Computed values

When KCaSbI<sub>6</sub> (P312, #149) is calculated with r2SCAN+rVV10, the Bader volume averaged over K sites is 22.9 Å³, the Bader volume averaged over Ca sites is 14.5 Å³, the Bader volume averaged over Sb sites is 23.1 Å³ and the Bader volume averaged over I sites is 54.5 Å³.
When hcp Pr is calculated with r2SCAN meta-GGA, the Bader volume averaged over Pr sites is 37.4 Å³.
We ran r2SCAN+U+rVV10 on PbInVCl<sub>6</sub> (P312, #149) and found that its Bader volume averaged over Pb sites is 24.6 Å³, its Bader volume averaged over In sites is 31.1 Å³, its Bader volume averaged over V sites is 9.5 Å³ and its Bader volume averaged over Cl sites is 32.2 Å³.
We ran r2SCAN+U on CaCu<sub>3</sub>Mn<sub>3</sub>RuO<sub>12</sub> (R-3, #148) and found that its Bader volume averaged over Ca sites is 10.6 Å³, its Bader volume averaged over Cu sites is 9.3 Å³, its Bader volume averaged over Mn sites is 6.8 Å³, its Bader volume averaged over Ru sites is 9.7 Å³ and its Bader volume averaged over O sites is 10.5 Å³.
When Y3BiO6 (R-3) is calculated with r2SCAN meta-GGA, the Bader volume averaged over Y sites is 13.3 Å³, the Bader volume averaged over Bi sites is 18.0 Å³ and the Bader volume averaged over O sites is 16.3 Å³.
When Tl<sub>3</sub>AuO<sub>6</sub> (P-1, #2) is calculated with r2SCAN meta-GGA, the Bader volume averaged over Tl sites is 15.7 Å³, the Bader volume averaged over Au sites is 17.2 Å³ and the Bader volume averaged over O sites is 12.1 Å³.
When BaP<sub>3</sub> (C2/m, #12) is calculated with r2SCAN meta-GGA, the Bader volume averaged over Ba sites is 26.9 Å³ and the Bader volume averaged over P sites is 24.1 Å³.
We ran r2SCAN meta-GGA on BaIn<sub>3</sub>Sn (Cmcm, #63) and found that its Bader volume averaged over Ba sites is 30.9 Å³, its Bader volume averaged over In sites is 30.1 Å³ and its Bader volume averaged over Sn sites is 34.5 Å³.
When RbCuThTe<sub>3</sub> (Cmcm, #63) is calculated with r2SCAN+rVV10, the Bader volume averaged over Rb sites is 28.7 Å³, the Bader volume averaged over Cu sites is 16.9 Å³, the Bader volume averaged over Th sites is 23.3 Å³ and the Bader volume averaged over Te sites is 45.1 Å³.
When Ti<sub>2</sub>NbCu<sub>2</sub>Zn<sub>5</sub> (P4/mbm, #127) is calculated with r2SCAN meta-GGA, the Bader volume averaged over Ti sites is 11.6 Å³, the Bader volume averaged over Nb sites is 17.6 Å³, the Bader volume averaged over Cu sites is 14.3 Å³ and the Bader volume averaged over Zn sites is 14.9 Å³.
When Ba<sub>5</sub>CaMg<sub>4</sub> (P4/mmm, #123) is calculated with r2SCAN meta-GGA, the Bader volume averaged over Ba sites is 38.3 Å³, the Bader volume averaged over Ca sites is 60.6 Å³ and the Bader volume averaged over Mg sites is 48.4 Å³.
When La<sub>2</sub>Pd<sub>5</sub>Sb<sub>3</sub> (Cmc2<sub>1</sub>, #36) is calculated with r2SCAN meta-GGA, the Bader volume averaged over La sites is 22.1 Å³, the Bader volume averaged over Pd sites is 19.8 Å³ and the Bader volume averaged over Sb sites is 24.7 Å³.
When BaHg (Pm-3m, #221) is calculated with r2SCAN meta-GGA, the Bader volume averaged over Ba sites is 30.6 Å³ and the Bader volume averaged over Hg sites is 41.7 Å³.
We ran r2SCAN meta-GGA on Ca<sub>5</sub>Ga<sub>2</sub>Al<sub>3</sub>Sn (P-6m2, #187) and found that its Bader volume averaged over Ca sites is 15.9 Å³, its Bader volume averaged over Ga sites is 35.4 Å³, its Bader volume averaged over Al sites is 20.6 Å³ and its Bader volume averaged over Sn sites is 57.3 Å³.
When MnPt<sub>2</sub>Cu (I4/mmm, #139) is calculated with r2SCAN meta-GGA, the Bader volume averaged over Mn sites is 9.7 Å³, the Bader volume averaged over Pt sites is 18.0 Å³ and the Bader volume averaged over Cu sites is 10.6 Å³.
We ran r2SCAN meta-GGA on KPrCr<sub>2</sub>O<sub>8</sub> (P-3m1, #164) and found that its Bader volume averaged over K sites is 20.5 Å³, its Bader volume averaged over Pr sites is 18.6 Å³, its Bader volume averaged over Cr sites is 7.3 Å³ and its Bader volume averaged over O sites is 19.3 Å³.
We ran r2SCAN meta-GGA on Th<sub>4</sub>P<sub>3</sub>N<sub>2</sub> (C2/m, #12) and found that its Bader volume averaged over Th sites is 21.4 Å³, its Bader volume averaged over P sites is 29.0 Å³ and its Bader volume averaged over N sites is 14.1 Å³.
When Bi<sub>3</sub>TiNbO<sub>9</sub> (P2<sub>1</sub>, #4) is calculated with r2SCAN meta-GGA, the Bader volume averaged over Bi sites is 17.9 Å³, the Bader volume averaged over Ti sites is 7.1 Å³, the Bader volume averaged over Nb sites is 9.2 Å³ and the Bader volume averaged over O sites is 13.0 Å³.
We ran r2SCAN meta-GGA on Sc3NiGe3 (C2/m) and found that its Bader volume averaged over Sc sites is 11.7 Å³, its Bader volume averaged over Ni sites is 15.8 Å³ and its Bader volume averaged over Ge sites is 24.0 Å³.
We ran r2SCAN meta-GGA on B2 MnRh and found that its Bader volume averaged over Mn sites is 10.4 Å³ and its Bader volume averaged over Rh sites is 17.5 Å³.
When Mg<sub>3</sub>VRh<sub>4</sub> (P4/mmm, #123) is calculated with r2SCAN meta-GGA, the Bader volume averaged over Mg sites is 5.1 Å³, the Bader volume averaged over V sites is 9.5 Å³ and the Bader volume averaged over Rh sites is 22.6 Å³.
We ran r2SCAN meta-GGA on V<sub>2</sub>CrMn<sub>3</sub> (P4/mmm, #123) and found that its Bader volume averaged over V sites is 11.9 Å³, its Bader volume averaged over Cr sites is 13.5 Å³ and its Bader volume averaged over Mn sites is 14.9 Å³.
When Rb<sub>3</sub>ScNb<sub>2</sub>O<sub>8</sub> (P-3m1, #164) is calculated with r2SCAN meta-GGA, the Bader volume averaged over Rb sites is 24.9 Å³, the Bader volume averaged over Sc sites is 8.6 Å³, the Bader volume averaged over Nb sites is 11.4 Å³ and the Bader volume averaged over O sites is 17.6 Å³.
When full-Heusler Co<sub>2</sub>ZrGa is calculated with r2SCAN meta-GGA, the Bader volume averaged over Co sites is 14.3 Å³, the Bader volume averaged over Zr sites is 12.8 Å³ and the Bader volume averaged over Ga sites is 14.4 Å³.
We ran r2SCAN meta-GGA on MgRh<sub>2</sub>Ir (Cmmm, #65) and found that its Bader volume averaged over Mg sites is 5.0 Å³, its Bader volume averaged over Rh sites is 17.2 Å³ and its Bader volume averaged over Ir sites is 17.4 Å³.
We ran r2SCAN+rVV10 on AuAsTe2 (P4/mmm) and found that its Bader volume averaged over Au sites is 22.9 Å³, its Bader volume averaged over As sites is 21.4 Å³ and its Bader volume averaged over Te sites is 26.2 Å³.
When LaPt<sub>2</sub>Ge (Pnma, #62) is calculated with r2SCAN meta-GGA, the Bader volume averaged over La sites is 20.0 Å³, the Bader volume averaged over Pt sites is 22.3 Å³ and the Bader volume averaged over Ge sites is 15.2 Å³.
We ran r2SCAN+rVV10 on C<sub>8</sub>H<sub>8</sub>FNO (Cc, #9) and found that its Bader volume averaged over C sites is 9.9 Å³, its Bader volume averaged over H sites is 6.1 Å³, its Bader volume averaged over O sites is 17.9 Å³, its Bader volume averaged over N sites is 13.4 Å³ and its Bader volume averaged over F sites is 16.3 Å³.
When Mg<sub>3</sub>PdIn<sub>2</sub> (Cmmm, #65) is calculated with r2SCAN meta-GGA, the Bader volume averaged over Mg sites is 6.7 Å³, the Bader volume averaged over Pd sites is 33.2 Å³ and the Bader volume averaged over In sites is 33.8 Å³.
When BaAu<sub>6</sub>Ga<sub>2</sub>Ge<sub>2</sub> (P-1, #2) is calculated with r2SCAN meta-GGA, the Bader volume averaged over Ba sites is 29.5 Å³, the Bader volume averaged over Au sites is 26.6 Å³, the Bader volume averaged over Ga sites is 13.6 Å³ and the Bader volume averaged over Ge sites is 19.1 Å³.
When Ti<sub>2</sub>GaAl<sub>2</sub> (P4/m, #83) is calculated with r2SCAN meta-GGA, the Bader volume averaged over Ti sites is 12.3 Å³, the Bader volume averaged over Ga sites is 20.3 Å³ and the Bader volume averaged over Al sites is 16.8 Å³.
We ran r2SCAN meta-GGA on Sc2Ni15Cu2 (R-3m) and found that its Bader volume averaged over Sc sites is 10.7 Å³, its Bader volume averaged over Ni sites is 12.0 Å³ and its Bader volume averaged over Cu sites is 11.6 Å³.